* orthorhombic YInTe₂ [#38]: HSE06 conduction-band effective mass 0.09 mₑ